MoC (P-6m2), cleavage on the (11-20) plane, WC-type structure, cut between atomic planes 1.46 Å apart, with Mo and C outermost on both sides by PBEsol on rescaled r2SCAN geometries (remark: not checked against measurements) => relaxed work of separation W_sep in the 1×1 surface cell (both surfaces combined) 7.50 J m-2, sum of the unrelaxed surface energies of the two cleavage faces (γ1 + γ2) 8.46 J m-2, rigid-block cohesive strength estimated at the separation of maximum traction in r2SCAN 63.4 GPa
aluminum nitride (F-43m), cleavage along the (100) plane, complementary N- and Al-terminated surfaces, initial interplanar distance 1.09 Å at the cleavage plane by r2SCAN+rVV10 on r2SCAN geometries (remark: not checked against measurements; may depend on the slab's thickness) => relaxed work of separation W_sep in the 1×1 surface cell (both surfaces combined) 11.73 J m-2, sum of the unrelaxed surface energies of the two cleavage faces (γ1 + γ2) 12.14 J m-2
hafnium diboride (P6/mmm), cleavage along the (10-10) plane, isotypic with AlB₂, step-containing separation plane, surface cell 4.69 Å × 4.69 Å, γ = 96° by DFT-r2SCAN (remark: not checked against measurements; r2SCAN probably overstates the clean faces' magnetism) => relaxed work of separation W_sep for the lowest-energy structure found with r2SCAN (both surfaces combined) 7.56 J m-2
ruthenium (P6₃/mmc), cleavage fracture on a (0001) plane decorated with Zn_Ru substitutional defects, Zn areal density 3.95 nm⁻², i.e. 1 per 4 in-plane primitive cells, uncharged cell, interlayer spacing 2.13 Å at the cut by DFT-r2SCAN (remark: not checked against measurements; r2SCAN probably overstates the clean faces' magnetism) => relaxed work of separation W_sep (both surfaces combined) 4.92 J m-2
rhodium (Fm-3m), (111) cleavage with H occupying interstitial sites on the fracture plane, H areal density 31.98 nm⁻², i.e. 2 per 2D primitive cell, uncharged cell, interlayer spacing 2.19 Å at the cut by DFT-r2SCAN (remark: not checked against measurements; the guests' form in the crystal is probably only metastable) => relaxed work of separation W_sep (both surfaces combined) 0.543 J m-2
zirconium nitride (Fm-3m), cleavage along the (210) plane, cleaved between atomic layers 1.03 Å apart, each surface terminated by both Zr and N by PBEsol on rescaled r2SCAN geometries (remark: not checked against measurements; may be of another magnetic state) => relaxed work of separation W_sep in the 1×1 surface cell (both surfaces combined) 4.72 J m-2, sum of the unrelaxed surface energies of the two cleavage faces (γ1 + γ2) 5.50 J m-2, rigid-block cohesive strength estimated at the separation of maximum traction in r2SCAN 37.7 GPa
titanium dioxide (I4₁/amd), cleavage along the (101) plane, anatase structure, cleaved between atomic planes 1.18 Å apart, O-terminated on both faces by DFT-r2SCAN (remark: not checked against measurements; may depend on the slab's thickness) => relaxed work of separation W_sep in the 1×1 surface cell (both surfaces combined) 1.393 J m-2
Mg (P63/mmc), cleavage on the (01-12) plane, with a stepped cut in a cell of 3.17 × 15.06 Å by DFT-r2SCAN (remark: not checked against measurements) => relaxed work of separation W_sep for the lowest-energy structure found with r2SCAN (both surfaces combined) 1.57 J m-2
RuTi (Pm-3m), cleavage along the (110) plane, cleaved between atomic layers 2.17 Å apart, each surface terminated by both Ru and Ti by r2SCAN+rVV10 on r2SCAN geometries (remark: not checked against measurements) => relaxed work of separation W_sep in the 1×1 surface cell (both surfaces combined) 6.20 J m-2, sum of the unrelaxed surface energies of the two cleavage faces (γ1 + γ2) 6.51 J m-2, rigid-block cohesive strength estimated at the separation of maximum traction in r2SCAN 38.4 GPa
Ir (Fm-3m), cleavage through a sheet of interstitial H in the (111) plane, 5.21 H per nm² or 1 per 3 primitive cells of the plane, neutral cell, cut between atomic planes 2.22 Å apart by PBEsol on rescaled r2SCAN geometries (remark: not checked against measurements) => relaxed work of separation W_sep (both surfaces combined) 4.13 J m-2
molybdenum (Im-3m), cleavage fracture on a (100) plane decorated with Zr_Mo substitutional defects, Zr areal density 2.52 nm⁻², i.e. 1 per 4 in-plane primitive cells, uncharged cell, interlayer spacing 1.58 Å at the cut by DFT-r2SCAN (remark: not checked against measurements; r2SCAN probably overstates the clean faces' magnetism) => relaxed work of separation W_sep (both surfaces combined) 6.35 J m-2